[CCSD(T) at the basis limit] F2(HO)Si-OCH3: reaction energy ΔEr with CF• = -3.284 eV
[ωB97M-V (Psi4, def2-TZVPD, basis: def2-QZVPPD)] isolated (H₃C)₃Si–OH molecule: reaction energy ΔEr with CF• = -2.243 eV
[CCSD(T) (Psi4, basis: cc-pV(T+d)Z)] isolated H₂(H₃SiO)Si–OSiH₃ molecule: reaction energy ΔEr with CF• = -1.801 eV
[CCSD(T) (PySCF, basis: cc-pwCVTZ, core: correlated)] isolated H₃Si–OSiF₃ molecule: reaction energy ΔEr with CF• = -0.979 eV